Calculated properties

crystal	case	method	remark	quadrupole coupling C_Q of ¹⁷O [MHz]
amorphous InGaZnO4 of low density (4.75 g/cm³)	O atom (bonded to 1 In, 1 Ga and 1 Zn; 3.74 Å from the defect) at an O vacancy holding one H (charge -1; as H on metal; the missing O was bonded to 1 In and 2 Ga; nearest metals Ga at 1.6 Å, Ga at 1.8 Å, In at 2.3 Å, Zn at 3.2 Å and Zn at 3.2 Å)	HSE06 on r2SCAN geometries	such values missed their lab check; a learned potential made the glass; metals trap two of the electrons, and in HSE06 such forms are almost never as stable as charge +1	4.90